Computed values

## tetragonal Zr2Pt2GaAs [I-42d, no. 122]
r2SCAN results
remark: doubtful
electron effective mass m*: 0.74 m0

## tetragonal Sc4Cu4O4SSe3 [P4mm, no. 99]
r2SCAN results
electron effective mass m*: 1.74 m0

## CsTlSiCl5Br [Imm2]
r2SCAN+SOC results
electron effective mass m*: 0.58 m0

## rhombohedral LuCuO2 [R-3m, no. 166]
N12 results
electron effective mass m*: 0.68 m0